Simulation summary

Er4HfAs2Se2S [Immm] by r2SCAN+rVV10 => bulk modulus K 100 GPa